La8Pt5Au (No. 82) by DFT-r2SCAN → density 9.77 g/cm³
ScIn (No. 123) by DFT-r2SCAN → wavelength (dip in reflectance) 650 nm, reflectance (dip in reflectance) 45 %
NaBiSiS4 (No. 14) by DFT-r2SCAN → field gradient Vzz (Na) 0.44 ×10²¹ V/m², field gradient's asymmetry (Na) 0.80, quadrupole coupling size (Na) 1.11 MHz, highest NQR line (Na) 0.609 MHz, field gradient Vzz (Bi) 13.2 ×10²¹ V/m², field gradient's asymmetry (Bi) 0.89
Rb2HgCl2F2 (No. 139) by r2SCAN+rVV10 → energy of formation -2.11 eV/atom
K2UI4Br2 (No. 12) by r2SCAN+U → mean electron mass 20.00 m_e
NaMg4Pd5 (No. 123) by DFT-r2SCAN → width of hyperbolic range 0.00 eV, mean interband ε2 from 800 to 2500 nm 33
Sc2ZrPt (No. 63) by DFT-r2SCAN → volume 21.5 Å³/atom
LaCuPBr (R-3m) by r2SCAN+rVV10 → band centre from the valence band top (filled shells, P 3p) -2.79 eV, electrons per atom (filled shells, Br 4p) 5.3, band centre from the valence band top (filled shells, Br 4p) -3.89 eV
Ce3Si6N11 (No. 100) by r2SCAN shifted to the HSE06 gap → onset of direct absorption at 1 per μm 3.58 eV, computed onset above band gap 0.05 eV, onset of direct absorption at 10 per μm 6.47 eV, direct absorption at 589 nm 0.00 per μm, efficiency of an ideal solar cell 0.5 μm thick by direct absorption 0.9 %
C6H8KN5O2 (No. 15) by r2SCAN + spin-orbit coupling → valence spin splitting 0.00 meV, valence spin splitting coefficient α 0.00 eV Å, conduction spin splitting 0.00 meV, conduction spin splitting coefficient α 0.00 eV Å
Mg6RhZn (I4/mmm) by DFT-r2SCAN → resistivity times mean free path along worst axis 20.6 ×10⁻¹⁶ Ω m²
PbSnF6 (No. 148) by DFT-r2SCAN → mean Bader basin volume (Pb) 22.6 Å³, mean Bader basin volume (Sn) 9.3 Å³, mean Bader basin volume (F) 17.3 Å³